Simulation summary

At the MACE-MPA-0 (machine-learned potential) level, monoclinic SrPbZr₃O₈ (Cm, No. 8) shows a cell volume per atom of 16.2 A^3/atom.

According to DFT-r2SCAN, tetragonal ordered CdSe₀.₂Te₀.₈ (I4̄m2, No. 119) has a cell volume per atom of 33.9 A^3/atom.

According to rVV10, orthorhombic ordered SnS₀.₅Se₁.₅ (Pmm2, No. 25) has a cell volume per atom of 28.2 A^3/atom.

At the DFT-PBEsol level, Co6BGa2 (P-62m) (no spin) shows a cell volume per atom of 10.4 A^3/atom.

At the PET-OMat-S (machine-learned potential) level, cubic tin ditelluride (Pa3̄, No. 205) shows a cell volume per atom of 37.0 A^3/atom.

According to DFT-PBEsol, Sb2SeO6 (Ccce) has a cell volume per atom of 13.0 A^3/atom.

According to DFT-r2SCAN, cubic PbMoF₆ (Fm3̄m, No. 225) has a cell volume per atom of 21.4 A^3/atom.

At the HSEsol level, tetragonal VNi₃Se₄ (P4̄2m, No. 111) (-1% (001) biaxial strain) shows a cell volume per atom of 17.7 A^3/atom.